Simulation summary

[ωB97M-V//r2SCAN+rVV10] methylated amorphous SiO2 (a model of SiOCH), with 2.8 Si-CH3 and 1.4 OH per nm², reaction O-H* + Hf(NMe2)4 → O-Hf(NMe2)3* + HNMe2 (Hf(NMe2)4 = tetrakis(dimethylamido)hafnium) at a full inhibitor layer of butylphosphonic acid (bound by BuPO3H2 + OH* → PC4H10O3* + H2O; 0.7 per nm²), 1.45 nm² cell (remark: not checked against measurements; one patch of a glass that a learned potential made; the slab may have a lower form; the top may be a constrained point on the way into the layer): transition-state energy referenced to the reactants at infinite separation = -0.37 eV
[rev-vdW-DF2//r2SCAN+rVV10] bare Cu(111), reaction MoO2Cl2 → MoO2Cl* + Cl* at a full inhibitor layer of pyridine (bound by pyridine → C5H4N* + ½ H2; 4.7 per nm²), 1.48 nm² cell (remark: not checked against measurements; the inhibitors move aside, over an unknown barrier): transition-state energy referenced to the reactants at infinite separation = 0.77 eV, ΔETS, inhibited minus uninhibited surface, each at its best site = 1.53 eV, reaction energy from the separated reactants to the adsorbed products = -0.31 eV
[rev-vdW-DF2//r2SCAN+rVV10] bare Ru(0001), reaction Ru(tmm)(CO)3 → Ru(tmm)(CO)2* + CO* (Ru(tmm)(CO)3 = tricarbonyl(trimethylenemethane)ruthenium) at a full inhibitor layer of methanethiol (bound by MeSH → CH3S* + ½ H2; 6.3 per nm²), less one molecule per cell,, 1.57 nm² cell (remark: not checked against measurements; the inhibitors move aside, over an unknown barrier; the top may be a constrained point on the way into the layer): transition-state energy referenced to the reactants at infinite separation = 0.90 eV, ΔETS, inhibited minus uninhibited surface, each at its best site = 4.24 eV
[r2SCAN+rVV10] amorphous SiBCN with 8% H (modelled as Si28B24N54C8H10), reaction Si-N + NH3 → Si-NH2 + H-N of one molecule with one Si-N bond, mean over 3 typical bonds (remark: barely checked against measurements; the glass is a bond-switching model; this glass's gap and easiest reactions may be those of defects; probably about 0.2 eV too low, to judge by coupled cluster on molecules; many such bonds gave no path; at some sites the attacked bond doesn't fully break): ΔE‡ (relative to the separated gas molecule and glass) = 3.49 eV, E_act with respect to the molecule's most favorable state next to the bond = 2.68 eV
[rev-vdW-DF2//r2SCAN+rVV10] bare W(110), reaction HfCpCl3 → C5H4Cl3Hf* + H* (by C-H scission; HfCpCl3 = trichloro(cyclopentadienyl)hafnium) at a full inhibitor layer of aniline (bound by aniline → C6H6N* + ½ H2; 2.0 per nm²), 1.48 nm² cell (remark: not checked against measurements): transition-state energy referenced to the reactants at infinite separation = -0.38 eV, ΔE‡ (from the adsorbed state) = 0.46 eV, ΔETS, inhibited minus uninhibited surface, each at its best site = 2.07 eV, reaction energy from the separated reactants to the adsorbed products = -0.72 eV
[r2SCAN+rVV10] clean TiN (100) facet, reaction [C4H9S]* + Ru(EtCp)2 → EtCp* + [C4H9S]Ru(EtCp) (Ru(EtCp)2 = bis(ethylcyclopentadienyl)ruthenium) at a full inhibitor layer of butanethiol (bound by BuSH → C4H9S* + ½ H2; 5.6 per nm²), 1.78 nm² periodic slab model (remark: not checked against measurements; from a constrained structure, not a true saddle; the reference layer relaxed to a lower form): transition-state energy referenced to the reactants at infinite separation = 7.24 eV
[HSE06-D3(BJ)//r2SCAN+rVV10] a-Si3N4 with 4.3 NH2/nm² and 4.3 NH/nm², reaction [C5HF6O2]* + Ru(tmm)(CO)3 → [C5HF6O2]Ru(tmm)(CO)2* + CO (Ru(tmm)(CO)3 = tricarbonyl(trimethylenemethane)ruthenium) at a full inhibitor layer of hexafluoroacetylacetone (enol) (bound by Hhfac + NH2* → C5HO2F6* + NH3; 1.7 per nm²), 1.16 nm² periodic slab model (remark: not checked against measurements; its edge-sharing tetrahedra may be unusually reactive; one patch of a glass that a learned potential made; the slab has a lower form): transition-state energy referenced to the reactants at infinite separation = 1.76 eV, ΔE‡ (from the adsorbed state) = 2.21 eV, reaction energy from the separated reactants to the adsorbed products = 1.45 eV, E(separated products) − E(separated reactants) = 1.45 eV
[HSE06-D3(BJ)//r2SCAN+rVV10] amorphous Al2O3 with 7.2 OH/nm², reaction O-[C4H12NSi]* + AlMe2(OiPr) → O-AlMe(OiPr)* + [C4H12NSi]Me (AlMe2(OiPr) = isopropoxodimethylaluminium) at a full inhibitor layer of bis(dimethylamino)dimethylsilane (bound by SiMe2(NMe2)2 + H* → SiC4H12N* + C2H7N; 1.8 per nm²), less one molecule per cell,, 1.11 nm² periodic slab model (remark: not checked against measurements; from a constrained structure, not a true saddle; one patch of a glass that a learned potential made; other bonds change too; the slab has a lower form): transition-state energy referenced to the reactants at infinite separation = -0.80 eV, ΔE‡ (from the adsorbed state) = 1.74 eV
[rev-vdW-DF2 on r2SCAN+rVV10 geometries] borophosphosilicate glass with three B and two P to 14 Si (modelled as Si28B6P4O75), reaction P-O + HF → P-F + H-O of one molecule with one P-O bond, at one 1.57 Å bond picked as typical, with the attacked P bonded to 4 O, and the leaving O to 1 P and 1 Si at an angle of 134° to the bond (remark: barely checked against measurements; the glass is a bond-switching model; other bonds change too; probably about 0.2 eV too low, to judge by coupled cluster on molecules; the highest of 2 saddles; the H passes by way of another atom; a higher saddle may lie on the way): ΔE‡ (relative to the separated gas molecule and glass) = 0.88 eV, E_act with respect to the molecule's most favorable state next to the bond = 1.42 eV
[optB88-vdW//r2SCAN+rVV10] clean Mo(110), reaction [C5H14NSi]* + GaMe3 → Me* + [C5H14NSi]GaMe2* (GaMe3 = trimethylgallium) at a full inhibitor layer of (dimethylamino)trimethylsilane (bound by SiMe3(NMe2) → SiC5H14N* + ½ H2; 2.0 per nm²), 1.54 nm² periodic slab model (remark: not checked against measurements; from a constrained structure, not a true saddle): transition-state energy referenced to the reactants at infinite separation = 0.20 eV, ΔE‡ (from the adsorbed state) = 0.71 eV
[rev-vdW-DF2//r2SCAN+rVV10] amorphous TiO2 with 4.1 OH/nm², reaction O-H* + Ru(tmm)(CO)3 → O-Ru(CO)3(tmm·H)* (Ru(tmm)(CO)3 = tricarbonyl(trimethylenemethane)ruthenium) at a full inhibitor layer of 3-hexyne (bound by hexyne + H* → C6H11*; 2.7 per nm²), 1.46 nm² periodic slab model (remark: not checked against measurements; one patch of a glass that a learned potential made): transition-state energy referenced to the reactants at infinite separation = 1.68 eV, ΔE‡ (from the adsorbed state) = 2.07 eV, ΔETS, inhibited minus uninhibited surface, each at its best site = 1.33 eV, reaction energy from the separated reactants to the adsorbed products = 0.70 eV